Task: estimate the DFT-PBEsol result for ordered Sn0.25Ge0.75 (P6_3mc).
Answer: a 4.168 Å and c 13.67 Å

Q: What does MACE-MPA-0 (machine-learned potential) give for CePd2Ga2 (100) (P4/nmm) (4.2 Å thick)?
A: The surface energy per unit area is 0.99 J m⁻².

Q: What does SCAN give for N_O (site 5 of 5) in SiO2 (C2) (with 4.17% nitrogen)?
A: The net spin magnetic moment per cell is 1 Bohr magnetons and the largest local magnetic moment (spin contribution) is 0.594 Bohr magnetons.

Q: What does DFT-PBEsol give for ordered In0.5Ga0.5P (P3m1)?
A: The calculated largest energy gap near the Fermi level is 0.604 eV and the calculated HOMO-LUMO gap is 0.604 eV.
As measured, In0.5Ga0.5P (alloy, F-43m) has a band gap of 1.9 eV (298 K, direct, random alloy (disordered Ga/In)).

Task: estimate the GW (G0W0 from PBE) result for NaLiVBiO6 (R3).
Answer: calculated E_g 2.25 eV

Task: estimate the PBE+D3(BJ) result for a two-dimensional structure of VPt3Se8 (P-3m1) (1-layer slab).
Answer: cleaving energy 0.72 J m⁻²

Task: estimate the DFT (LDA) result for CaPd2As2 (100) (I4/mmm) (8.6 Å thick) (remark: doubtful: it includes the strain energy of another functional's geometry).
Answer: surface energy per unit area 0.99 J m⁻²

Q: What does HSE06@PBE give for AlBN2 (11-20) (P3m1) (7.1 Å thick)?
A: The calculated E_g is 3.68 eV.

Task: estimate the DFT-PBE result for Te-I (0001) (17.9 Å thick).
Answer: ionization potential 5.05 eV
In experiments on Te (P3121), the ionisation energy is 4.9 eV (photoemission threshold).

Task: estimate the DFT-PBEsol result for hexagonal Na3Bi (0001) (P6_3/mmc) (19.3 Å thick).
Answer: workfunction 2.86 eV

Q: What does DFT (LDA) give for ordered K1.5Na0.5Ga3 (I4mm)?
A: The hole conductivity effective mass (directional harmonic mean) is 0.535 m₀ and the maximum zone-centre phonon frequency ω_max of the modelled cell is 296.8 1/cm.

Q: What does optB88-vdW give for a two-dimensional structure of TaSnSe2S2 (Pm) (N = 2 layers) (remark: doubtful)?
A: The workfunction is 5.48 eV.